Task: estimate the r2SCAN+U result for NaMnO2 (space group Pnma).
Answer: G 47.5 GPa and Young's modulus of elasticity 119 GPa

Task: estimate the r2SCAN+rVV10 result for SnI₂F₂ (space group P2/c).
Answer: atomic volume 32 Å3/atom

Task: estimate the r²SCAN result for Ac₂CoNpO₇ (space group Imma).
Answer: density 8.65 g cm⁻³, decomposition energy ΔE_d (compound minus competing phases) 136 meV/atom and E_coh 6.24 eV atom⁻¹

Q: What does r²SCAN give for IrBeGe (space group Pnma)?
A: The density is 11.78 g cm⁻³, the E_coh is 5.30 eV atom⁻¹ and the D(E_F) is 0.21 per eV per atom.

Task: estimate the r²SCAN result for Rb₂SnO₂ (space group P2₁2₁2₁).
Answer: E_form -1.4 eV atom⁻¹

Task: estimate the r2SCAN, Reuss's bound at 300 K result for PbFCl-type lanthanum fluoride selenide.
Answer: Reuss bulk modulus K_R at 300 K (r2SCAN) 83 GPa

Q: What does r²SCAN give for Ca2Rh3Ga (space group R-3m)?
A: The E_form is -0.6 eV atom⁻¹.

Task: estimate the r2SCANh result for KNaNb2O6 (space group R3).
Answer: atomic volume 14 Å3/atom